crystal  space group  case  theory  remark  result
scandium nitride (ScN)  -  thin film exposing the (001) face, about 14 Å thick, with In for the outermost Sc  HSE03  doubtful: the step to a band edge, which was taken from another method's bands, may not hold here  ionization energy 4.3 eV
La2IrAgSb2  R3m  (11-20) surface, 7.1 Å film  GGA-PBEsol  doubtful: it includes the strain energy of another functional's geometry  surface energy 1.0 J/m2
HfZrS4  -  sheet  HSE06 hybrid DFT  -  electron affinity 5.0 eV
ordered AlAs0.25Sb0.5P0.25  Pm  neutral arsenic-on-phosphorus antisite defect (As_P), 32-atom cell, from the pure elements  PET-OMAD-S (machine-learned potential)  -  defect formation energy 0.1 eV